At the SOGGA level, AuGeP in P3m1 shows a cell volume per atom of 16.9 Å3/atom.